crystal; space group; case; functional; remark; result
cubic In2O3; -; (Zr_In + Mg_In) complex, charge +1, spin 1/2, on the In site with 6 O at a mean 2.18 Å and the In site with 6 O at a mean 2.19 Å, about C1 symmetry, nucleus: In with 6 O at 2.13 to 2.19 Å, 2.19 Å from the atom with the most spin; HSE06; -; "indium-115 quadrupole coupling constant eQV_zz/h -93.1 MHz; electric field gradient asymmetry parameter 0.22; Voronoi atomic spin population ρ -0.010 electrons; s contribution to the site's PAW-sphere spin magnetisation -0.006 electrons; local p-channel spin population (PAW-sphere projection) -0.007 electrons; d-projected spin magnetization within the atom's PAW sphere 0.001 electrons"
monoclinic InGaZnO4; P2/m; V_O defect, Ga and Zn ordered in rows, charge +1, spin 1/2, on the O site with 3 In and 1 Zn at a mean 2.12 Å, about Cs symmetry, nucleus: In with 6 O at 2.15 to 2.21 Å, 5.81 Å from the atom with the most spin; HSE06; this charge is never the stable one; "indium-115 quadrupole coupling constant eQV_zz/h 152 MHz; electric field gradient asymmetry parameter 0.52; Voronoi atomic spin population ρ 0.002 electrons; s contribution to the site's PAW-sphere spin magnetisation 0.002 electrons"
rutile SnO2; P42/mnm; (In_Sn + In_Sn) complex, charge 0, spin 1, about Cs symmetry, nucleus: In with 6 O at 2.07 to 2.23 Å, part of the defect, 2.23 Å from the atom with the most spin; PBEsol on HSE06 geometries; not a gapped ground state in this method; "indium-115 quadrupole coupling constant eQV_zz/h -102 MHz; Voronoi atomic spin population ρ -0.004 electrons"
HfO2; Pca21; In on Hf's site, charge +1, spin 1, about C1 symmetry, nucleus: In with 7 O at 2.06 to 2.44 Å, part of the defect, 2.33 Å from the atom with the most spin; PBEsol on HSE06 geometries; "a lower, rearranged state exists; the electron may be partly the host's own"; "indium-115 quadrupole coupling constant eQV_zz/h -158 MHz; Voronoi atomic spin population ρ 0.001 electrons"